Simulation summary

- alpha-aluminum(III) oxide, O(i)–Ga(Al), minimum-energy configuration at every charge state: HSE06 (remark: not checked against measurements) transition level above valence band (+1/0) 1.35 eV, pressure coefficient of the transition level's height above the valence band (+1/0) -12 meV/GPa, pressure coefficient of the transition level's depth below the conduction band (+1/0) 63 meV/GPa
- monoclinic HfO2 [P21/c], Ba on Hf's site next to N on O's site, in its lowest form at each charge: DD-r2SCAN (remark: not checked against measurements) transition level above valence band (+3/+2) 1.50 eV, pressure coefficient of the transition level's height above the valence band (+3/+2) -11 meV/GPa, pressure coefficient of the transition level's depth below the conduction band (+3/+2) 18 meV/GPa
- c-diindium trioxide, V(In)–Sn(In), first In site 6-coordinate by O, mean 2.18 Å, second In site 6-coordinate by O, mean 2.19 Å, spin-only moments 1 μB (charge -1) and 0 μB (charge -2), charge -2 in a higher-lying local minimum: r2SCAN (remark: one charge is never the lowest (negative U); this method missed its lab check) transition level above valence band (-1/-2) 1.02 eV, transition level below conduction band (-1/-2) 0.65 eV
- cubic scandium sesquioxide [Ia-3, cubic], K(Sc) center, 8a site, CN = 6 (O), d_avg = 2.12 Å: HSE06 (remark: a charge may not be stable; the host's gap may be too narrow) transition level above valence band (+2/+1) 0.41 eV, transition level below conduction band (+2/+1) 5.31 eV, transition level above valence band (+1/0) 0.64 eV, transition level below conduction band (+1/0) 5.07 eV, transition level above valence band (0/-1) 0.95 eV, transition level below conduction band (0/-1) 4.77 eV
- beta-Ga2O3 [C2/m], C on O's site next to a vacancy of O, on the O site with 4 Ga neighbours at a mean 2.01 Å and the O site with 3 Ga neighbours at a mean 1.87 Å, net spin 0 μB at charge +2 and 1 μB at charge +1, in a metastable form at charge +1: r2SCAN (remark: one charge is never the lowest (negative U); this method missed its lab check) transition level above valence band (+2/+1) 2.46 eV, transition level below conduction band (+2/+1) 0.56 eV
- MgO [Fm-3m], Na on Mg's site next to Na on Mg's site, in its lowest form at each charge: HSE06 (remark: not checked against measurements) transition level above valence band (0/-1) 0.55 eV, pressure coefficient of the transition level's height above the valence band (0/-1) -1 meV/GPa, pressure coefficient of the transition level's depth below the conduction band (0/-1) 66 meV/GPa
- Pt_Mo in free-standing monolayer 2H-MoS2: r2SCAN+rVV10 (remark: such values missed their lab check) transition level above valence band (+1/0) 0.33 eV
- substitutional defect Si_S in an unsupported 1T-ZrS2 sheet one monolayer thick: HSE06 (remark: one charge is never the lowest in HSE06 (negative U); a charge is only barely stable; such values missed their lab check) transition level above valence band (-1/-2) 1.94 eV, transition level below conduction band (-1/-2) 0.11 eV, transition level relative to the vacuum level (-1/-2) -5.17 eV
- gallium(III) antimonide, Ni(Ga) center, M_tot = 2 μ_B at q = -1, M_tot = 1 μ_B at q = -2: DD-r2SCAN transition level above valence band (-1/-2) 0.69 eV, transition level below conduction band (-1/-2) 0.02 eV
- 4H-carborundum, C(i)–Sc(Si), Si_k site, net magnetic moment 0 μB when the charge is -1 and 1 μB when it is -2: HISS (remark: this method missed its lab check) transition level above valence band (-1/-2) 3.07 eV, transition level below conduction band (-1/-2) 0.61 eV
- diamond cubic Si [Fd-3m], interstitial Si, net spin 1 μB at charge +1 and 0 μB at charge 0, in a metastable form at charge 0: HSE06 (remark: one charge is never the lowest (negative U)) transition level above valence band (+1/0) 0.74 eV, transition level below conduction band (+1/0) 0.40 eV
- Pb on W's site in free-standing monolayer 2H-WSe2: HSE06 (remark: such values missed their lab check) transition level above valence band (+1/0) 0.25 eV, transition level below conduction band (+1/0) 1.83 eV, transition level relative to the vacuum level (+1/0) -5.22 eV, transition level above valence band (0/-1) 1.07 eV, transition level below conduction band (0/-1) 1.01 eV, transition level relative to the vacuum level (0/-1) -4.40 eV
- A-lanthanum sesquioxide, N(O)–Al(La), minimum-energy configuration at every charge state: HSE06 (remark: not checked against measurements) transition level above valence band (+2/-1) 2.28 eV, pressure coefficient of the transition level's height above the valence band (+2/-1) -2 meV/GPa, pressure coefficient of the transition level's depth below the conduction band (+2/-1) 8 meV/GPa
- tetragonal zirconium(IV) oxide, Y(Zr) center: r2SCAN with HSE06 band edges (remark: less sure for a partly filled d or f shell; the host's gap may be too narrow; the carriers probably lie mostly on the host's atoms; this method missed its lab check) transition level above valence band (+1/-1) 1.36 eV, transition level below conduction band (+1/-1) 4.34 eV
- zinc-blende boron monophosphide, Sc(B) center: r2SCAN with HSE06 band edges (remark: not converged with the cell's size; less sure for a partly filled d or f shell) transition level above valence band (+2/+1) 0.32 eV, transition level below conduction band (+2/+1) 1.64 eV
- gallium monoarsenide, V(Ga)–N(As), minimum-energy configuration at every charge state: r2SCAN transition level above valence band (-2/-3) 0.51 eV, pressure coefficient of the transition level's height above the valence band (-2/-3) 2 meV/GPa, pressure coefficient of the transition level's depth below the conduction band (-2/-3) 108 meV/GPa
- cubic diamond (carbon), V(C)–V(C), M_tot = 1 μ_B at q = -1, M_tot = 0 μ_B at q = -2: r2SCAN (remark: the spin is unsure; may be a broken-symmetry spin state; this method missed its lab check) transition level above valence band (-1/-2) 2.59 eV, transition level below conduction band (-1/-2) 1.77 eV
- cubic Y2O3 [Ia-3], Si on Y's site, on the Y site with 6 O neighbours at a mean 2.28 Å, net spin 0 μB at charge +1 and 1 μB at charge 0: HSE06 (remark: one charge is never the lowest (negative U)) transition level above valence band (+1/0) 4.95 eV, transition level below conduction band (+1/0) 0.71 eV
- alpha-quartz silicon(IV) oxide [P3_221, trigonal], V(Si)–Zr(Si), net spin moment: 0 μB for charge -2, 1 μB for charge -3, metastable defect configuration for charge -2: DD-r2SCAN (remark: it has rearranged away from the named sites; the same atoms are lower as another defect; one charge is never the lowest (negative U); an unsure charge correction) transition level above valence band (-2/-3) 6.12 eV, transition level below conduction band (-2/-3) 4.46 eV
- zinc-blende CdTe [F-43m], Tc on Cd's site, net spin 4 μB at charge +1 and 5 μB at charge 0: HSE06 (remark: the spin is unsure) transition level above valence band (+1/0) 0.19 eV, transition level below conduction band (+1/0) 1.33 eV
- wurtzite GaN [P63mc], As on N's site next to B on Ga's site, net spin 1 μB at charge +1 and 0 μB at charge 0: r2SCAN (remark: this method missed its lab check) transition level above valence band (+1/0) 0.23 eV, transition level below conduction band (+1/0) 2.13 eV
- HfZrO4 [P21], Ta on Zr's site, an ordered alloy: HSE06 (remark: spin-orbit coupling matters here, and is left out; less sure for a partly filled d or f shell; the host's gap may be too narrow; this method missed its lab check) transition level above valence band (-1/-3) 5.20 eV, transition level below conduction band (-1/-3) 0.54 eV
- GaAl3P4 [P-43m, cubic], Hf(Ga) center, chemically ordered alloy: HSE06 (remark: spin-orbit coupling matters here, and is left out; less sure for a partly filled d or f shell; this method missed its lab check) transition level above valence band (+1/0) 1.95 eV, transition level below conduction band (+1/0) 0.35 eV
- indium monophosphide, P(In)–P(In), minimum-energy configuration at every charge state: HSE06 transition level above valence band (+2/0) 1.13 eV, pressure coefficient of the transition level's height above the valence band (+2/0) 8 meV/GPa, pressure coefficient of the transition level's depth below the conduction band (+2/0) 80 meV/GPa
- alpha-quartz germanium(IV) oxide [P3_121, trigonal], Ru(Ge) center: HSE06 (remark: not converged with the cell's size; less sure for a partly filled d or f shell; a charge may not be stable; the carriers may be the host's own; the host's gap may be too narrow) transition level above valence band (+3/+2) 0.23 eV
- silicon carbodiimide nitride [Aea2, orthorhombic], Pb(C) center: HSE06 (remark: spin-orbit coupling matters here, and is left out; the host's gap may be too narrow) transition level above valence band (+1/0) 1.11 eV, transition level below conduction band (+1/0) 4.67 eV, transition level above valence band (0/-1) 2.64 eV, transition level below conduction band (0/-1) 3.15 eV, transition level above valence band (-1/-2) 3.22 eV, transition level below conduction band (-1/-2) 2.56 eV
- amorphous SiOₓ (x = 1.5) containing one interstitial Co atom, cell average, taking the minimum-energy configuration from each cell: r2SCAN+rVV10 on r2SCAN geometries (remark: not checked against measurements; the glass is a bond-switching model; inside a band) transition level above valence band (+2/+1) -0.70 eV
- ScAl7N8 [Cm, monoclinic], Ag(i) center, chemically ordered alloy: DD-RSH-CAM (remark: a lower state may be missing; not converged with the cell's size; less sure for a partly filled d or f shell; this method missed its lab check) transition level above valence band (+1/-1) 5.14 eV, transition level below conduction band (+1/-1) 0.87 eV
- Si2ON2 [Cmc21], P on N's site: G0W0 from r2SCAN + r2SCAN relaxation energies (remark: the host's gap may be too narrow; not converged with the cell's size; not checked against measurements) transition level above valence band (+1/0) 1.12 eV
- aluminium nitride, As(Al) center, M_tot = 1 μ_B at q = -1, M_tot = 0 μ_B at q = -2: r2SCAN (remark: one charge is never the lowest (negative U); this method missed its lab check) transition level above valence band (-1/-2) 3.97 eV, transition level below conduction band (-1/-2) 0.93 eV
- anatase titanium(IV) oxide, N(O) center, net spin moment: 1 μB for charge +4, 2 μB for charge +3, metastable defect configuration for charge +4: DD-r2SCAN (remark: it has rearranged away from the named sites; one charge is never the lowest (negative U)) transition level above valence band (+4/+3) 2.35 eV, transition level below conduction band (+4/+3) 1.62 eV
- alpha-beryllium monoxide, Cr(i) center: DD-RSH-CAM (remark: a lower state may be missing; less sure for a partly filled d or f shell; the host's gap may be too wide; the guest may have taken a host atom's site; this method missed its lab check) transition level above valence band (+1/-1) 8.06 eV, transition level below conduction band (+1/-1) 3.60 eV, transition level above valence band (-1/-3) 10.15 eV, transition level below conduction band (-1/-3) 1.51 eV